Calculated properties

TiWS<sub>2</sub>Se<sub>2</sub> (P3m1, No. 156) by SCAN => density of states within about 0.2 eV of the Fermi level 0.300 states/eV per atom
PbZnCe (P6<sub>3</sub>/mmc, No. 194) by HISS => density of states within about 0.2 eV of the Fermi level 0.966 states/eV per atom, spin polarisation near the Fermi level 48.17 %, largest spin moment on one atom 1.079 μB
In2Al3N3P2 (R3m) by r2SCAN => density of states within about 0.2 eV of the Fermi level 0.071 states/eV per atom
In<sub>3</sub>AuCa (I4mm, No. 107) by LDA => density of states within about 0.2 eV of the Fermi level 0.347 states/eV per atom
Hf<sub>4</sub>Sb<sub>2</sub>AsP (P-3m1, No. 164) by HISS => density of states within about 0.2 eV of the Fermi level 0.165 states/eV per atom
Cu<sub>4</sub>Ti<sub>3</sub>Nb<sub>2</sub> (P-3m1, No. 164) by r2SCAN => density of states within about 0.2 eV of the Fermi level 1.298 states/eV per atom, shear modulus (Hill average) 15.32 GPa, Young's modulus (Hill average) 44.48 GPa, elastic constant C11 194.9 GPa, elastic constant C12 144.8 GPa, elastic constant C13 120.9 GPa
Ga<sub>2</sub>Cr<sub>5</sub>Ti (P-4m2, No. 115) by OFR2 => density of states within about 0.2 eV of the Fermi level 0.734 states/eV per atom
AlCu<sub>4</sub>Co<sub>2</sub> (C2/m, No. 12), (001) plane strained biaxially by -3%, remaining dimensions unchanged by GAM => density of states within about 0.2 eV of the Fermi level 0.722 states/eV per atom, spin polarisation near the Fermi level -56.79 %, largest spin moment on one atom 1.342 μB
RhAgPtNiAl4 (Pmmm) by rMS-RPBEl => density of states within about 0.2 eV of the Fermi level 0.373 states/eV per atom
WNb2S4Se2 (P3m1), +4.5% biaxial strain in the (0001) plane by vdW-DF2 => density of states within about 0.2 eV of the Fermi level 0.752 states/eV per atom
Ti2Fe3Al (P4/mmm), +3% uniaxial strain along [001] by WC => density of states within about 0.2 eV of the Fermi level 0.955 states/eV per atom, energy relative to the unstrained cell 9.348 meV/atom, uniaxial stress, positive in tension 8.313 GPa
PtCoMnHf (Pmmm, No. 47), biaxial ε<sub>∥</sub> = +1%, (001) plane by r2SCAN => density of states within about 0.2 eV of the Fermi level 0.428 states/eV per atom, mean Fermi velocity 4.223 10⁵ m/s, spin polarisation near the Fermi level -68.55 %, largest spin moment on one atom 3.602 μB
Ru3Ir2Si5 (C2/m), on the lattice of Co3Ir2Si5 by r2SCAN => density of states within about 0.2 eV of the Fermi level 0.315 states/eV per atom
WYF<sub>6</sub> (Fm-3m, No. 225) by PBEsol => density of states within about 0.2 eV of the Fermi level 1.599 states/eV per atom, shear modulus (Hill average) 24.48 GPa, Young's modulus (Hill average) 67.61 GPa, elastic constant C11 249.2 GPa, elastic constant C12 17.00 GPa, elastic constant C44 1.12 GPa
GaAg<sub>5</sub>As (P4/mmm, No. 123) by r2SCAN => density of states within about 0.2 eV of the Fermi level 0.309 states/eV per atom
IrUSb (F-43m, No. 216) by PBEsol => density of states within about 0.2 eV of the Fermi level 2.057 states/eV per atom, mean Fermi velocity 0.615 10⁵ m/s, spin polarisation near the Fermi level 94.51 %, shear modulus (Hill average) 40.42 GPa, Young's modulus (Hill average) 111.0 GPa, elastic constant C11 216.7 GPa
CaAg2Ge2 (I4/mmm), +4.5% biaxial strain in the (001) plane, other dimensions held by LDA => density of states within about 0.2 eV of the Fermi level 0.324 states/eV per atom
Zn<sub>4</sub>Au<sub>2</sub>Sc<sub>3</sub> (C2/m, No. 12) by r²SCAN+SOC => density of states within about 0.2 eV of the Fermi level 0.493 states/eV per atom
Sr2HfIrO6 (C2/m) by r²SCAN+D3(BJ) => density of states within about 0.2 eV of the Fermi level 0.347 states/eV per atom, spin polarisation near the Fermi level -90.99 %, largest spin moment on one atom 0.519 μB
1T-SiTe<sub>2</sub> by rVV10 => density of states within about 0.2 eV of the Fermi level 0.527 states/eV per atom, mean Fermi velocity 4.980 10⁵ m/s
Al<sub>3</sub>CuNiPdZr<sub>3</sub> (P-6, No. 174) by TM => density of states within about 0.2 eV of the Fermi level 0.616 states/eV per atom
PdPbI6 (R-3m), +1.5% biaxial strain in the (0001) plane by PBEsol (remark: doubtful: the average over energy may be far from the value at the Fermi level itself, and can even change the other way) => density of states within about 0.2 eV of the Fermi level 0.455 states/eV per atom
Ru3WGe4 (R3) by r2SCAN => density of states within about 0.2 eV of the Fermi level 0.636 states/eV per atom
Zr<sub>2</sub>Si (I4/mcm, No. 140), uniaxial [110] strain of -1.2% by vdW-DF-C09 => density of states within about 0.2 eV of the Fermi level 0.554 states/eV per atom